According to HSE06 hybrid DFT, a (010)-oriented surface of HgZnSSe in Pm (film thickness 14.1 Å) has an electron affinity (EA) of 4.3 eV.